With RPBE, we obtain for a single Au adatom on Pt(111) with both in-plane lattice constants reduced by 3% (remark: the same calculation in r2SCAN+rVV10 missed its lab check on metal adatoms; the adatom is partly embedded, or the surface buckles under it; probably depends on the cell's size) an adsorption energy relative to the free atom (negative = bound) of -2.132 eV.
Calculations on an In monomer on Cu(110) with PBEsol (remark: the same calculation in r2SCAN+rVV10 missed its lab check on metal adatoms) yield an adsorption energy relative to the free atom (negative = bound) of -3.356 eV.
With r2SCAN+rVV10, we obtain for a C monomer on Rh(110) (remark: not checked against measurements; the slab's magnetism may be an artefact) an adsorption energy relative to the free atom (negative = bound) of -7.545 eV.
Calculations on an isolated Ag atom adsorbed on the bare (101) facet of anatase TiO2 with rev-vdW-DF2 (remark: the same calculation in r2SCAN+rVV10 missed its lab check on metal adatoms) yield an adsorption energy relative to the free atom (negative = bound) of -0.966 eV.
Calculations on a Mn monomer on W(211) with r2SCAN+rVV10 (remark: this method missed its lab check on metal adatoms; the program warned about an electronic state; the slab's magnetism may be an artefact) yield an adsorption energy relative to the free atom (negative = bound) of -3.976 eV.
Calculations on a lone Ta adatom on an octahedrally coordinated (1T) ZrS2 monolayer with PBEsol (remark: the same calculation in r2SCAN+rVV10 missed its lab check on metal adatoms) yield an adsorption energy relative to the free atom (negative = bound) of -6.920 eV.
With HSE06+D3(BJ)//r2SCAN+rVV10, we obtain for a lone Pb adatom on an octahedrally coordinated (1T) PtSe2 monolayer (remark: the same calculation in r2SCAN+rVV10 missed its lab check on metal adatoms; the program warned about an electronic state; may depend on the cell and k-mesh) an adsorption energy relative to the free atom (negative = bound) of -1.628 eV.
With r2SCAN+rVV10, we obtain for a Ge monomer on Mo(211) (remark: not checked against measurements; the slab's magnetism may be an artefact) an adsorption energy relative to the free atom (negative = bound) of -5.792 eV.
With RPBE, we obtain for a single Au adatom on Co(0001) with both in-plane lattice constants reduced by 1.5% (remark: the same calculation in r2SCAN+rVV10 missed its lab check on metal adatoms) an adsorption energy relative to the free atom (negative = bound) of -2.557 eV.
With RPBE, we obtain for a Pt monomer on Zr(0001) (remark: the same calculation in r2SCAN+rVV10 missed its lab check on metal adatoms; the program warned about an electronic state; the slab's magnetism may be an artefact) an adsorption energy relative to the free atom (negative = bound) of -6.692 eV.
Calculations on a F monomer on Ag(110) with r2SCAN+rVV10 (remark: not checked against measurements) yield an adsorption energy relative to the free atom (negative = bound) of -3.830 eV.
Calculations on a single Cu adatom on Ta(110) with Mn in a quarter of its top layer with RPBE (remark: the same calculation in r2SCAN+rVV10 missed its lab check on metal adatoms; the clean slab's structure differs between functionals; the added element's arrangement is assumed) yield an adsorption energy relative to the free atom (negative = bound) of -3.271 eV.